First-principles data

HSE06 run on YAB (Al3B4O12Y) (remark: doubtful) finished: directionally averaged hole effective mass (harmonic mean) = 6.449 mₑ
r²SCAN run on Cs2S2Se [No. 36], ε_[001] = -1%, uniaxial finished: directionally averaged hole effective mass (harmonic mean) = 3.183 mₑ, strain energy = 0.245 meV per atom, σ (uniaxial, tension positive) = -0.171 GPa
r²SCAN run on AgLaPbSe3 [No. 11] finished: directionally averaged hole effective mass (harmonic mean) = 0.955 mₑ, median optical transition energy E_med = 4.038 eV
rVV10 run on C2H4P4 [No. 9] finished: directionally averaged hole effective mass (harmonic mean) = 0.905 mₑ
GGA-PBEsol run on Ge7Si [No. 115], under an applied pressure of 3 GPa (remark: doubtful: the gap is so narrow that the bands may be inverted) finished: directionally averaged hole effective mass (harmonic mean) = 0.082 mₑ
r²SCAN run on InS [No. 58], ε_[100] = -3%, uniaxial finished: directionally averaged hole effective mass (harmonic mean) = 0.475 mₑ, strain energy = 0.975 meV per atom, σ (uniaxial, tension positive) = -0.381 GPa
GGA-PBEsol run on Mg6TiO8 [Fm-3m], +1% uniaxial strain along [001] finished: directionally averaged hole effective mass (harmonic mean) = 1.932 mₑ, strain energy = 0.613 meV per atom, σ (uniaxial, tension positive) = 1.935 GPa
MGGAC run on Cu2K2STe [No. 38] (remark: doubtful) finished: directionally averaged hole effective mass (harmonic mean) = 0.655 mₑ
r²SCAN run on Hf2O8SiZr [No. 35], at the lattice parameters of Hf2TiSiO8 finished: directionally averaged hole effective mass (harmonic mean) = 2.134 mₑ
r²SCAN run on CH6BF4N3 [R3m], at 3 GPa finished: directionally averaged hole effective mass (harmonic mean) = 3.050 mₑ
GGA-PBEsol run on CsMnBr3 [P63/mmc], -2% biaxial strain in the (0001) plane (remark: not the ground state; doubtful) finished: directionally averaged hole effective mass (harmonic mean) = 1.007 mₑ
GGA-PBEsol run on CdMg7O8 [No. 166] finished: directionally averaged hole effective mass (harmonic mean) = 3.699 mₑ
r²SCAN run on In2Al3AsP4 [R3m], +1.6% biaxial strain in the (0001) plane finished: directionally averaged hole effective mass (harmonic mean) = 0.292 mₑ, strain energy = 5.967 meV per atom, mean in-plane stress σ∥ (positive = tensile) = 2.540 GPa
r²SCAN+D3(BJ) run on bromoform (CHBr3) [P63], at 2 GPa (remark: doubtful) finished: directionally averaged hole effective mass (harmonic mean) = 2.473 mₑ
rev-vdW-DF2 run on CO2 phase I, under an applied pressure of 1 GPa (remark: doubtful) finished: directionally averaged hole effective mass (harmonic mean) = 4.010 mₑ
rev-vdW-DF2 run on Ca2GaSe4 [No. 14] (remark: doubtful) finished: directionally averaged hole effective mass (harmonic mean) = 3.431 mₑ
GGA-PBEsol run on Cu6F8Sr [No. 148], +2.25% equibiaxial strain in (0001), other strain components zero (remark: doubtful: the gap is so narrow that the bands may be inverted) finished: directionally averaged hole effective mass (harmonic mean) = 5.124 mₑ
LDA run on TeZn [No. 164] finished: directionally averaged hole effective mass (harmonic mean) = 0.260 mₑ [observed: TeZn (zincblende, F-43m): hole mass 0.65 m_e (300 K)]
GGA-PBEsol run on BeCd3S2Te2 [No. 6], under biaxial strain of +0.75% in the (001) plane finished: directionally averaged hole effective mass (harmonic mean) = 0.224 mₑ, strain energy = 0.686 meV per atom, mean in-plane stress σ∥ (positive = tensile) = 0.690 GPa
LDA run on BrI [No. 63] finished: directionally averaged hole effective mass (harmonic mean) = 1.622 mₑ
GGA-PBEsol run on As3Ga5PSb [No. 44] (remark: doubtful: the gap is so narrow that the bands may be inverted) finished: directionally averaged hole effective mass (harmonic mean) = 0.063 mₑ
GGA-PBEsol run on Ge3PbTe4 [No. 166] finished: directionally averaged hole effective mass (harmonic mean) = 0.047 mₑ
HLE16 run on CuHfLiS4Zn [No. 16] finished: directionally averaged hole effective mass (harmonic mean) = 2.229 mₑ
PBEsol+SOC run on CsScSe2 [No. 166] finished: directionally averaged hole effective mass (harmonic mean) = 0.348 mₑ
rev-vdW-DF2 run on At2ClLa [No. 160] finished: directionally averaged hole effective mass (harmonic mean) = 0.480 mₑ
GGA-PBEsol run on Au2O4Zn [No. 88] finished: directionally averaged hole effective mass (harmonic mean) = 0.714 mₑ
HSE06+D3(BJ) run on C10H8I2N2Pt [No. 15], under an applied pressure of 4 GPa (remark: doubtful) finished: directionally averaged hole effective mass (harmonic mean) = 1.959 mₑ
TM run on CTe2 [P42/mnm] finished: directionally averaged hole effective mass (harmonic mean) = 0.536 mₑ
HLE16 run on polar orthorhombic HfO2 [No. 29], ε_[001] = -1.5%, uniaxial finished: directionally averaged hole effective mass (harmonic mean) = 2.093 mₑ
LDA run on beta-Li3N [P63/mmc], +1.5% shear strain between [11-20] and [1-100] finished: directionally averaged hole effective mass (harmonic mean) = 1.187 mₑ, strain energy = 0.272 meV per atom, τ = 0.700 GPa
HSE06+D3(BJ) run on C6ClI2N3O6 [C2] (remark: doubtful) finished: directionally averaged hole effective mass (harmonic mean) = 4.385 mₑ
GGA-PBEsol run on Al4As3Sb [No. 160] finished: directionally averaged hole effective mass (harmonic mean) = 0.250 mₑ